When the D022 Ni3V(100) surface (3.5 Å film) is calculated with GGA-PBE, the density of states within about 0.2 eV of the Fermi level is 1.534 states/eV per atom.
When the beta-Ge3N4(0001) surface (7.8 Å film) is calculated with PBEsol+D3(BJ), the electron affinity is 5.2 eV.
We ran PET-OMat-S (machine-learned potential) on Al substituting for Zn (site 1 of 2) in MgZnTe2 (R3m) (1 in 8) and found that its substitution energy is 0.7 eV.
When GeSc2SnTe5 (No. 8) is calculated with GGA-PBE, the theoretical band gap is 0.5 eV.